Calculated properties

KLaSn2O6 in No. 65, on the lattice of KLaTi2O6 by DFT-PBEsol → θ_D from elastic constants 576.5 K
Ti2CoPtSi2 in P21/m, +3.6% uniaxial strain along [100], other dimensions held by SevenNet-0 (machine-learned potential) → strain energy per atom 11.72 meV atom⁻¹, uniaxial stress (tension positive) 7.099 GPa
Te2TiO6 in No. 14 by DFT-PBEsol → cell volume per atom 16.1 Å3/atom
GaNbC2 in No. 186 by DFT-PBE → second-order elastic constant C13 85.61 GPa, second-order elastic constant C33 253.4 GPa, second-order elastic constant C44 38.09 GPa, VRH Poisson's ratio 0.332, longitudinal acoustic velocity (polycrystalline average) 6.399 km s⁻¹, transverse acoustic velocity v_T in polycrystalline form 3.212 km s⁻¹
V2Cr2BP2 in No. 189 by DFT-PBE → cell volume per atom 11.7 Å3/atom
Ge7Si3 in R3m, -0.8% biaxial strain in the (10-10) plane by DFT-PBEsol → calculated minimum direct band gap 0.336 eV
In3AlN2As2 in No. 5 by DFT (LDA) → cell volume per atom 19.0 Å3/atom
Zn3P2 in No. 206, +3% biaxial strain in the (001) plane, other dimensions held by DFT-PBE → calculated energy gap 0.17 eV; vs measured: unstrained Zn3P2 (P42/nmc): band gap = 1.5 eV
VWO5 in I4mm by PET-MAD-S 1.6 (machine-learned potential) (remark: without LO-TO splitting) → highest Γ-point phonon frequency 984 cm^-1
Pb3VMnO8 in No. 160 by DFT-PBEsol (remark: doubtful) → m_e* 0.98 m0
RbLiCd2Cl6 in No. 123, at 3 GPa by DFT-PBE → cell volume per atom 26.4 Å3/atom
β-Si3N4 in No. 176 by r²SCAN+rVV10 → m_e* 0.49 m0; vs measured: Si3N4 (amorphous): electron mass = 0.5 m_e (film, approximate value)
AgCuAuSn in F-43m by MACE-MPA-0 (machine-learned potential) → cell volume per atom 18.0 Å3/atom
ordered Cd0.5Hg0.5S in No. 156, +1% uniaxial strain along [0001] by Stillinger-Weber (force field) → strain energy per atom 0.735 meV atom⁻¹, uniaxial stress (tension positive) 0.946 GPa
ordered SnS0.5Se0.5 in No. 26 by rVV10 → calculated energy gap 0.70 eV
K2CoNiF6 in No. 123, -0.5% biaxial strain in the (001) plane by DFT-PBEsol (remark: doubtful: the run may have ended in a false, metastable or unconverged electronic or spin state) → total magnetic moment per atom 0.34 μB per atom